r2SCAN+U predicts that Cs2CdNiF6 (Fm-3m, No. 225) has a valence-band separation Ev1 − Ev2 within the VBM spin channel of 0.18 eV.
r2SCAN+U+rVV10 predicts that FrCoCl3 (P63/mmc, No. 194) has a valence-band separation Ev1 − Ev2 within the VBM spin channel of 0.00 eV.